formula & system & theory & remark & zero-point energy of the transition state minus that of the reactant state, with hydrogen [eV] & ZPE correction to the forward barrier (D) [eV] & zero-point energy correction to the reverse barrier for hydrogen [eV] & zero-point energy correction to the reverse barrier for deuterium [eV] & zero-point energy correction to the reaction energy, with hydrogen [eV] & ΔE_ZPE (reaction, D) [eV] \\
\hline
Si dangling bond backed by two O and one Si near the SiO₂/Si(111) interface & 1.4 Å into the amorphous SiO2 from interface 1, total charge 0, reaction: Si-H + HF → Si-F + H2 & DFT (r2SCAN) & one path at one site in one model; the products have a lower arrangement; only H's modes are counted; not checked against measurements & -0.125 & -0.088 & 0.003 & 0.002 & -0.128 & -0.090 \\